Simulation summary

crystal, symmetry, method, cell volume per atom [Å3/atom]
C18H14FNO2, P-1, r²SCAN+rVV10, 9.3